Computed values

* monolayer-H-covered Co(0001) (fcc hollow sites) versus amorphous SiO2 with 4.1 OH per nm², initial uptake of tricarbonyl(trimethylenemethane)ruthenium with no inhibitor, under 10 Pa of precursor: transition-state theory on r²SCAN+rVV10 (no better than guessing on published processes) (remark: this method missed its lab check on sticking probabilities; first steps on ideal surfaces, not a film's selectivity; one patch of a glass that a learned potential made; the reference surface relaxed to a lower form; the slab has a lower form; this approach missed its lab check on selectivity; uptake on H-covered Co may be too low) log10(rate on H-covered Co / rate on SiO2) at 150 °C -15.6